gaseous SO2(OH), name: hydroxodioxosulfur
functional: ωB97M-V//ωB97X-D3(BJ)
energy of the optimised cation relative to the vertically ionised molecule: -1.37 eV
energy change on structural relaxation of the anion after vertical electron attachment: -0.86 eV

gaseous Te(SiH3)Cl, name: chloro(silyl)tellurium
functional: ωB97M-V//ωB97X-D3(BJ)
energy of the optimised cation relative to the vertically ionised molecule: -0.20 eV
energy change on structural relaxation of the anion after vertical electron attachment: -1.11 eV

gaseous Ni(CO)3(NH3), name: amminetricarbonylnickel
functional: ωB97M-V//ωB97X-D3(BJ)
energy of the optimised cation relative to the vertically ionised molecule: -0.66 eV

gaseous Al(acac)3, name: tris(acetylacetonato)aluminium
functional: ωB97M-V//ωB97X-D3(BJ)
energy of the optimised cation relative to the vertically ionised molecule: -0.54 eV

gaseous NbFCl, name: chlorofluoroniobium
functional: ωB97M-V//ωB97X-D3(BJ)
energy of the optimised cation relative to the vertically ionised molecule: -0.15 eV

gaseous 4-ClC6H4NH2, name: 4-chloroaniline
functional: ωB97M-V//ωB97X-D3(BJ)
energy of the optimised cation relative to the vertically ionised molecule: -0.36 eV

gaseous YCl3(PH3), name: trichloro(phosphine)yttrium
functional: ωB97M-V//ωB97X-D3(BJ)
energy of the optimised cation relative to the vertically ionised molecule: -1.34 eV
energy change on structural relaxation of the anion after vertical electron attachment: -0.69 eV

gaseous BOI, name: iodooxoboron
functional: ωB97M-V//ωB97X-D3(BJ)
energy of the optimised cation relative to the vertically ionised molecule: -0.01 eV

gaseous AsMe3, name: trimethylarsine
functional: ωB97M-V//ωB97X-D3(BJ)
energy of the optimised cation relative to the vertically ionised molecule: -0.64 eV

gaseous Ir(OH), name: hydroxoiridium
functional: ωB97M-V//ωB97X-D3(BJ)
remark: not a one-electron transition, so may not be a spectrum's first strong band
energy of the optimised cation relative to the vertically ionised molecule: -0.05 eV

gaseous SiH2(SiMe3), name: dihydrido(trimethylsilyl)silicon
functional: ωB97M-V//ωB97X-D3(BJ)
energy of the optimised cation relative to the vertically ionised molecule: -0.65 eV
energy change on structural relaxation of the anion after vertical electron attachment: -0.60 eV

gaseous RhH(CO)3, name: tricarbonylhydridorhodium
functional: ωB97M-V//ωB97X-D3(BJ)
energy of the optimised cation relative to the vertically ionised molecule: -0.30 eV
energy change on structural relaxation of the anion after vertical electron attachment: -0.14 eV